Simulation summary

compound & symmetry & case & method & remark & result & measured \\
\hline
AlIn & P4/mmm & +4.5% uniaxial strain along [001] & GGA-PBE & - & near-Fermi-level density of states (DOS, window half-width ≈ 0.2 eV) 0.471 states/eV per atom; uniaxial stress (tension positive) 1.849 GPa & - \\
rhombohedral aluminum bismuth iron oxide AlBiFe2O6 & R3 & uniaxial strain ∥ [0001]: +1.5% & MACE-MPA-0 (machine-learned potential) & - & volume per atom 11.6 Å³/atom & - \\
scandium yttrium nitride Sc$_2$YN$_3$ & C2/m & - & PET-MAD-S 1.6 (machine-learned potential) & without LO-TO splitting & maximum zone-center phonon frequency (no LO-TO splitting) 654 1/cm & - \\
Bi$_6$Te$_5$Se & P3m1 & - & r²SCAN+D3(BJ) & doubtful: the gap is so narrow that the bands may be crossed or inverted & theoretical band gap E$_g$ 0.08 eV & - \\
CaMnPBr & P4/mmm & - & MACE-MPA-0 (machine-learned potential) & not the ground state & shear modulus (VRH average) 30.06 GPa; Young's modulus (Voigt–Reuss–Hill average) 74.36 GPa; ν$_{VRH}$ 0.237; polycrystalline P-wave velocity 4.887 km s⁻¹; shear sound speed (polycrystalline) 2.870 km s⁻¹; Debye temperature from elastic constants 331.1 K & - \\
osbornite (titanium mononitride) & - & - & GGA-PBE & - & B$_0$ 279 GPa & bulk modulus 277 GPa \\
ZnO & F-43m & +3% uniaxial strain along [111], other dimensions held & HSE06@PBE & - & theoretical band gap E$_g$ 2.34 eV & unstrained ZnO (zinc blende, F-43m): band gap 3.27 eV \\
InGaO3 & Cm & +2% uniaxial strain along [010], other dimensions held & r²SCAN & - & orientationally averaged effective hole mass (harmonic average) 1.957 mₑ & - \\
wurtzite boron nitride & - & uniaxial [11$\bar{2}$0] strain of -2% & PBE+D3 & - & strain energy per atom 7.059 meV atom⁻¹; uniaxial stress (tension positive) -19.40 GPa & - \\
potassium lanthanum titanium oxide KLaTi$_2$O$_6$ & Amm2 & -1% (001) biaxial strain & GGA-PBEsol & - & longest O bond length in the first coordination shell 1.978 Å; strain perpendicular to the (001) plane 0.698 % & - \\
W$_2$Mo$_2$Se$_3$Te$_5$ & Pm & uniaxial [010] strain of +1.5% & optB88-vdW & - & near-Fermi-level density of states (DOS, window half-width ≈ 0.4 eV) 0.334 states/eV per atom & - \\
La2FeAlO6 & P4/mmm & at 10 GPa & GGA-PBE & doubtful & maximum spin magnetic moment on a single atom 2.044 μB & - \\